Ti5Sn3 in P63/mcm was studied in DFT (r2SCAN), where its theoretical density equals 6.51 g/cc, its E_hull (compound itself excluded from the hull) equals -6 meV/atom, its cohesive energy (E_coh) equals 4.54 eV atom⁻¹ and its N(E_F) equals 0.67 per eV per atom.

Within DFT (r2SCAN), Tl2HgF4 in P4/mmm is found to have a theoretical density of 9.02 g/cc and a cohesive energy (E_coh) of 2.89 eV atom⁻¹.

Within r2SCAN+U, FeAsO4 (iron(III) arsenate) in I-4 is found to have a theoretical density of 3.03 g/cc and an E_hull (compound itself excluded from the hull) of 44 meV/atom. Measurements on FeAsO4 (monoclinic, P21/c) find a density of 4.32 g/cm³ (single crystal, specific gravity).

TlPb2SbTe4 in Cmmm was studied in DFT (r2SCAN), where its theoretical density equals 7.52 g/cc and its cohesive energy (E_coh) equals 2.79 eV atom⁻¹.

YAlF6 in Imma was studied in DFT (r2SCAN), where its theoretical density equals 2.49 g/cc, its E_hull (compound itself excluded from the hull) equals 76 meV/atom and its cohesive energy (E_coh) equals 5.72 eV atom⁻¹.

Ni3I2O12 in P2 was studied in DFT (r2SCAN), where its theoretical density equals 5.48 g/cc, its E_hull (compound itself excluded from the hull) equals 95 meV/atom and its cohesive energy (E_coh) equals 3.48 eV atom⁻¹.

Within r2SCAN+rVV10, NaCaSiO3(OH) in P21 is found to have a theoretical density of 2.83 g/cc, an E_hull (compound itself excluded from the hull) of -12 meV/atom and a cohesive energy (E_coh) of 5.40 eV atom⁻¹.

Cr2BrCl3 in Pm was studied in r2SCAN+rVV10, where its theoretical density equals 3.46 g/cc, its E_hull (compound itself excluded from the hull) equals 10 meV/atom and its cohesive energy (E_coh) equals 3.47 eV atom⁻¹.

LaEuO2S in P3m1 was studied in DFT (r2SCAN), where its theoretical density equals 6.30 g/cc, its E_hull (compound itself excluded from the hull) equals 16 meV/atom and its cohesive energy (E_coh) equals 6.08 eV atom⁻¹.

Ca2(AsO4)Cl in Pbcm was studied in DFT (r2SCAN), where its theoretical density equals 3.42 g/cc, its E_hull (compound itself excluded from the hull) equals -13 meV/atom and its cohesive energy (E_coh) equals 5.05 eV atom⁻¹. Experimentally, it has a density of 3.4 g/cm³ (spodiosite, single crystal, X-ray density).

Within DFT (r2SCAN), K2CoO2 in Ibam is found to have a theoretical density of 3.39 g/cc and a cohesive energy (E_coh) of 3.69 eV atom⁻¹.

TlBI4 in I-42m was studied in DFT (r2SCAN), where its theoretical density equals 4.93 g/cc, its E_hull (compound itself excluded from the hull) equals 2 meV/atom and its cohesive energy (E_coh) equals 2.53 eV atom⁻¹.

KNa2Bi in Fm-3m was studied in r2SCAN+rVV10, where its theoretical density equals 4.10 g/cc, its E_hull (compound itself excluded from the hull) equals -19 meV/atom and its cohesive energy (E_coh) equals 1.96 eV atom⁻¹.

Within r2SCAN+rVV10, MnTe (manganese monotelluride) in P-3m1 is found to have a theoretical density of 5.06 g/cc, an E_hull (compound itself excluded from the hull) of 25 meV/atom and a cohesive energy (E_coh) of 3.53 eV atom⁻¹. In the lab, MnTe (P63/mmc) shows a cohesive energy of 585 kJ/mol (heats of formation). In the lab, MnTe (hexagonal, P63/mmc) shows a density of 6 g/cm³ (298 K).

Within DFT (r2SCAN), PbAc2MgO6 in P21/c is found to have a theoretical density of 9.08 g/cc, an E_hull (compound itself excluded from the hull) of -6 meV/atom and a cohesive energy (E_coh) of 5.63 eV atom⁻¹.

Within DFT (r2SCAN), La3BeCrS7 in P63 is found to have a theoretical density of 4.34 g/cc, an E_hull (compound itself excluded from the hull) of 25 meV/atom and a cohesive energy (E_coh) of 5.29 eV atom⁻¹.

Within DFT (PBE), USbTe in P4/nmm is found to have a theoretical density of 9.49 g/cc, an E_hull (compound itself excluded from the hull) of -84 meV/atom, a cohesive energy (E_coh) of 4.35 eV atom⁻¹ and a N(E_F) of 1.45 per eV per atom.

Within r2SCAN+U+rVV10, K2NiVF6 in P4/mmm is found to have a theoretical density of 3.75 g/cc and an E_hull (compound itself excluded from the hull) of 43 meV/atom.

Within DFT (r2SCAN), NaMnSe2 in Pm is found to have a theoretical density of 3.90 g/cc, an E_hull (compound itself excluded from the hull) of 170 meV/atom and a cohesive energy (E_coh) of 3.18 eV atom⁻¹.

Within DFT (r2SCAN), KHg2 in Fd-3m is found to have a theoretical density of 8.14 g/cc, an E_hull (compound itself excluded from the hull) of 59 meV/atom, a cohesive energy (E_coh) of 0.83 eV atom⁻¹ and a N(E_F) of 0.45 per eV per atom. Measurements on KHg2 (α, KHg2 type, orthorhombic, Imma) find a density of 7.95 g/cm³.

Within r2SCAN+D4, S3O3F10 in P1 is found to have a theoretical density of 2.58 g/cc and an E_hull (compound itself excluded from the hull) of 71 meV/atom.

ThMn2C2 in P-3m1 was studied in DFT (r2SCAN), where its theoretical density equals 8.91 g/cc, its cohesive energy (E_coh) equals 5.70 eV atom⁻¹ and its N(E_F) equals 0.363 per eV per atom.

Th3Pd2Ga5Al4 in Immm was studied in DFT (r2SCAN), where its theoretical density equals 8.30 g/cc, its E_hull (compound itself excluded from the hull) equals 84 meV/atom, its cohesive energy (E_coh) equals 4.56 eV atom⁻¹ and its N(E_F) equals 0.30 per eV per atom.

Within DFT (r2SCAN), CePd6Sb in Fm-3m is found to have a theoretical density of 11.04 g/cc, an E_hull (compound itself excluded from the hull) of 52 meV/atom and a cohesive energy (E_coh) of 4.46 eV atom⁻¹.